At the HSE06 hybrid DFT level, In<sub>4</sub>NP<sub>3</sub> in Amm2 shows a calculated gap between filled and empty levels of 0.039 eV.
At the DFT (PBEsol) level, a Pb substitutional on Cu in Cu<sub>2</sub>CrGaO<sub>4</sub> in C2/m (1-in-8 replacement) shows a calculated gap between filled and empty levels of 0.000 eV.
According to DFT (PBEsol), S substituting for N in Cu3N in Pm-3m (1 in 8) has a calculated gap between filled and empty levels of 0.000 eV.
At the HSE06 hybrid DFT level, a Sb substitutional on vanadium (4-fold site) in Sc<sub>2</sub>VO<sub>5</sub> in I-4 (1-in-5 replacement) shows a calculated gap between filled and empty levels of 0.408 eV, a net spin moment of the cell of 5 μB and a largest spin moment on one atom of 1.225 μB.
At the GAM level, a neutral In-on-Ga antisite (site 1 of 3) in InGaAsSb in Cm (36-atom cell) shows a calculated gap between filled and empty levels of 0.000 eV.
According to PBEsol+D3, Cu2HgSnS2Se2 in C2 has a calculated gap between filled and empty levels of 0.000 eV.
At the DD-PBE0 level, Pd substituting for Cd in Ag2CdSiS4 in Pmn21 (1 in 4) shows a calculated gap between filled and empty levels of 1.096 eV.
At the AM05 level, a neutral Se vacancy (site 1 of 2) in Pb<sub>7</sub>Se<sub>4</sub>Te<sub>3</sub> in Immm (calculated in a cell of 28 atoms) shows a calculated gap between filled and empty levels of 0.000 eV.